Sb4P3I3 (space group Pm) (at 4 GPa) was studied in WC, where its electronic density of states near the Fermi level (within about 0.4 eV) equals 0.274 states/eV per atom.
Within GGA-PBEsol, NiFe2 (space group Fm-3m) is found to have a mass density of 7.206 g cm⁻³, a nearest-neighbor distance averaged over all atoms of 2.336 Å, an a-axis lattice constant of 5.395 Å and an average Fe-site bond length (4 nearest neighbors) of 2.336 Å.